First-principles data

crystal; case; functional; remark; result
amorphous phase of In-Ga-Zn-O with 2:1:2 cation stoichiometry; "In atom (neighbours O at 2.06, 2.07, 2.09, 2.21 and 2.31 Å; nearest metal Zn at 2.92 Å; 5.73 Å from the defect) at an O vacancy holding one H (charge 0; as H on metal; the missing O was bonded to 1 In, 1 Ga and 1 Zn; nearest metals Ga at 1.8 Å, Zn at 1.9 Å, In at 2.7 Å, Zn at 3.0 Å and Zn at 3.3 Å)"; LAK on r²SCAN geometries; "not checked against measurements; a learned potential made the glass; it may ionize in a larger cell; the isotropic part lacks core polarization; this form is never the stable one in HSE06"; "¹¹⁵In isotropic hyperfine coupling constant 112 MHz; principal ¹¹⁵In hyperfine coupling constant of least magnitude 107 MHz; A_mid(¹¹⁵In) (hyperfine principal value of intermediate magnitude) 108 MHz; A_max(¹¹⁵In) (hyperfine principal value of largest magnitude) 119 MHz"
H adatom layer on TiN(100) terminated by both N and Ti atoms; simulation cell of 1.07 nm² in the surface plane; rev-vdW-DF2; at best metastable in rev-vdW-DF2; "work function for an areal density of 13.0 adsorbates per nm² 5.63 eV; mean Bader charge per adsorbate at 13.0 per nm² -0.07 e; work function for an areal density of 20.5 adsorbates per nm² 5.47 eV; mean Bader charge per adsorbate at 20.5 per nm² 0.02 e; work function for an areal density of 22.4 adsorbates per nm² 6.00 eV; mean Bader charge per adsorbate at 22.4 per nm² 0.00 e"
β-Si3N4; hydrogen–oxygen complex (H_i–O_i), spin magnetic moments of 1 and 0 μB in charge states -2 and -3, respectively, metastable in charge state -3; DD-r²SCAN + one-dimensional multiphonon theory with HSE06 coupling; "one charge is never the lowest (negative U); the pair isn't bound at some charges; the repulsion is overstated; such values missed their lab check badly, and real capture can be far faster"; direct MPE electron capture cross section at 300 K (initial charge -2) 3.5e-23 cm²
dissociation of adsorbed HCl into adsorbed Cl and H on Ir(111) with 5.8 preadsorbed O atoms per nm²; simulation cell of 1.03 nm² in the surface plane; harmonic transition-state theory on optB88-vdW//rev-vdW-DF2; "the same calculation in rev-vdW-DF2 missed its lab check on clean surfaces' barriers; any barrier to entering the layer is left out"; log10 of the reactive sticking coefficient at 300 °C, neglecting site blocking by the layer -0.1
electron-induced dipolar dissociation of gaseous SeHCl into Cl⁻ and SeH⁺; -; B2GP-PLYP-D3(BJ)//ωB97X-D3(BJ); not checked against measurements; thermochemical threshold at 0 K 8.62 eV
amorphous In-Ga-Zn oxide (In:Ga:Zn = 1:3:6); "O atom (bonded to 1 In, 1 Ga and 1 Zn; 1.61 Å from the defect) at interstitial H (charge +1; as a hydroxyl; nearest metals Ga at 2.4 Å, In at 2.6 Å, In at 2.6 Å, Zn at 2.7 Å and Zn at 2.9 Å)"; r2SCAN; "such values missed their lab check; a learned potential made the glass"; "electric quadrupole coupling constant C_Q of the O-17 nucleus -4.82 MHz; η_Q 0.65"
hydroxylated monoclinic ZrO2(-111), with 4.5 bridging OH per nm²; "reaction [C2H5O]* + Hf(NMe2)4 → NMe2* + [C2H5O]Hf(NMe2)3 (Hf(NMe2)4 = tetrakis(dimethylamido)hafnium) at a full inhibitor layer of ethanol (bound by EtOH + OH* → C2H5O* + H2O; 4.5 per nm²), 1.33 nm² cell, gas at 10 Pa"; transition-state theory on HSE06-D3(BJ)//r²SCAN+rVV10; "not checked against measurements; from a constrained structure, not a true saddle; with estimated vibrations"; "Arrhenius activation energy of the reaction from the adsorbed state at 250 °C 1.42 eV; log10(k/s⁻¹) from the adsorbed state at 250 °C -6.6; log10 of the reaction probability per surface collision at 250 °C -19.8"
adsorbate-free Pt (111) facet; "surface Pt atom (bonded to 9 Pt, and to Ru of the adsorbate; 0.1 Å above the adsorbate-free surface's top heavy atom; one of 2 alike) beside the adsorbed product of the step RuCp2 → Ru(C5H5)* + C5H5*, coverage 0.94 × 10¹⁴ cm⁻²"; r²SCAN ΔSCF on r²SCAN+rVV10 geometries; "its lab check passed, but had no case like this; the program warned about the relaxation's electronic state; the product may have lower forms"; "Fermi-referenced Pt 4f7/2 XPS binding energy calibrated to a single measured peak 70.73 eV; binding energy offset of the platinum 4f7/2 photoemission peak from the substrate's own peak -0.33 eV; initial-state Pt 4f7/2 chemical shift referenced to the substrate signal -0.49 eV; core-hole screening contribution to the Pt 4f7/2 BE shift relative to the substrate signal 0.16 eV"